Calculated properties

Within r²SCAN+SOC, Zr3Pt2NiGe3 in P3m1 (+0.5% biaxial strain in the (11-20) plane) (remark: doubtful) is found to have a CBM effective mass of 1.19 m₀.
Sr$_2$HfSe$_4$ in P2$_1$/m, monoclinic (at the lattice parameters of Ba$_2$HfSe$_4$) was studied in HSE06 hybrid DFT (remark: doubtful), where its CBM effective mass equals 0.67 m₀.
SeS in P1 (at 1.5 GPa) was studied in HSE06+D3, where its CBM effective mass equals 0.74 m₀.
Within r²SCAN+rVV10, CI$_3$F in Pnma, orthorhombic (remark: doubtful) is found to have a CBM effective mass of 1.75 m₀.
K2NiF4-type calcium orthogermanate ((100) biaxial strain, ε = -0.75%) was studied in r2SCAN meta-GGA, where its CBM effective mass equals 0.44 m₀.
strontium zirconium selenide (SrZrSe$_3$) in Pnma, orthorhombic (-0.5% [001] uniaxial strain) was studied in r2SCAN meta-GGA, where its CBM effective mass equals 0.54 m₀.
silver aluminum sulfide (AgAlS$_2$) in Pna2$_1$, orthorhombic (+1.5% [001] uniaxial strain) was studied in optB88-vdW, where its CBM effective mass equals 0.22 m₀.
Within DFT-LDA, carbon ditelluride (CTe$_2$) in P4$_2$/mnm, tetragonal is found to have a CBM effective mass of 0.68 m₀.
Within r2SCAN meta-GGA, Au$_2$C$_2$N$_2$SeS in Pm, monoclinic is found to have a CBM effective mass of 1.13 m₀.
Within GGA-PBEsol, Ba$_3$Ti$_2$O$_7$ in Imm2, orthorhombic ((010) biaxial strain, ε = -1%) is found to have a CBM effective mass of 0.63 m₀.
Within HSE06 hybrid DFT, LaAlSiO in P6$_3$mc, hexagonal is found to have a CBM effective mass of 0.28 m₀.
Within SCAN, Ba$_2$Ga$_2$O$_5$ in Imma, orthorhombic is found to have a CBM effective mass of 0.23 m₀.